Simulation summary

BaZrO₃(110) [Pm3̄m]/PbF₂(110) [Fm3̄m], coincidence cell 2
functional: r2SCAN+rVV10
work of separation: 1.36 J/m²
shortest distance across: 2.14 Å
interface dipole: 0.994 eV

ordered ZnSe₀.₂₅S₀.₇₅ in I4̄2m
functional: r2SCAN
bulk modulus: 75 GPa

Ti₂Bi₂O₇ in Fd3̄m
functional: r2SCAN
net moment: 0.00 μB/atom

CdTe(100) [F4̄3m]/Ag₂BaGeS₄(001) [I4̄2m], coincidence cell 2
functional: r2SCAN+rVV10
work of separation: 0.687 J/m²
shortest distance across: 2.69 Å
interface dipole: 0.132 eV

Fd-3m ZnGa2O4(100) on P4mm BaTiO3(100)
functional: r2SCAN+rVV10 with HSE06 band edges
valence offset (film less substrate): -1.74 eV
conduction offset (film less substrate): -0.601 eV

Fm-3m Al(110) on Pna21 MgSiN2(010), fit 4
functional: r2SCAN+rVV10
remark: this method failed a lab check: work of separation
work of separation: 1.73 J/m²

Te₂O₅(100) [P2₁] grown on SnO₂(100) [P4₂/mnm], coincidence cell 2
functional: r2SCAN+rVV10 with HSE06 band edges
valence offset (film less substrate): 0.195 eV
conduction offset (film less substrate): 0.677 eV

SrTe(100) [Fm3̄m] grown on MgO(100) [Fm3̄m]
functional: r2SCAN+rVV10 with HSE06 band edges
valence offset (film less substrate): 2.43 eV
conduction offset (film less substrate): -2.07 eV